First-principles data

| formula | symmetry | theory | result |
|---|---|---|---|
| Sn₃Te₂Se | Cmc2₁ | r²SCAN+rVV10 | density 6.22 g/cc; crystal binding energy relative to isolated atoms 3.34 eV/atom |
| PrFeO4 | Cmc21 | r²SCAN | formation enthalpy -2.3 eV/atom |